Computed values

Ta3MoN2 [P3m1], under biaxial strain of +3% in the (0001) plane
functional: HISS+SOC
calculated VBM–CBM gap: 0.00 eV

ferric antimonate [I41/a], at 6 GPa
functional: HSE12
magnetization M: 0.83 μB/atom

Tl2CuCl2Br2 [I4/mmm]
functional: OFR2
remark: doubtful: it includes the strain energy of another functional's geometry
formation energy per atom: -0.86 eV per atom

TiCo4Al3 [I4/mmm]
functional: SevenNet-l3i5 (machine-learned potential)
lowest zone-centre optic mode frequency (negative when imaginary): 147.7 cm-1

In2Al5P6As [R3m]
functional: LAK
onset energy of strong light absorption (abs. coeff. 10/μm): 3.446 eV
reflectivity at 589 nm: 24.45 %
refractive index n (λ = 589 nm): 2.957
Im(ñ) at 589 nm: 0.000
refractive index n (λ = 193 nm): 1.820
Im(ñ) at 193 nm: 2.796

Fe2PtNiN [P4/mmm], at 5 GPa
functional: HSE06 hybrid DFT
electronic density of states near the Fermi level (within about 0.2 eV): 0.287 states/eV per atom
degree of spin polarisation around EF: -45.24 %
maximum atom-resolved spin moment: 3.133 μB

CdAg4As2 [R-3m]
functional: r2SCAN meta-GGA
volume per atom: 18.9 Å³ per atom

TiCoNi2 [P4/mmm], under biaxial strain of -2% in the (001) plane
functional: DFT (PBEsol)
calculated VBM–CBM gap: 0.00 eV

FeMnS3 [P21/m]
functional: r2SCAN meta-GGA
magnetization M: 0.85 μB/atom

AlH3 [R-3c]
functional: WC
hole conductivity effective mass (directional harmonic mean): 0.997 m_0

half-Heusler ZrPdPb [F-43m]
functional: EAM (force field)
volume per atom: 25.9 Å³ per atom

InGaPSb [R3m]
functional: SG4
remark: doubtful: it includes the strain energy of another functional's geometry
formation energy per atom: -0.01 eV per atom

HfSn2S4Se2 [Cm]
functional: rev-vdW-DF2
formation energy per atom: -0.80 eV per atom

BeZn3Se2Te2 [Pmm2]
functional: SG4
Im(ñ) at 193 nm: 2.512

C15H10O2 [P-1], at 4.5 GPa
functional: r2SCAN0
calculated VBM–CBM gap: 2.75 eV

Sr4Sb2S [I4/mmm]
functional: r2SCAN+SOC
hole conductivity effective mass (directional harmonic mean): 0.324 m_0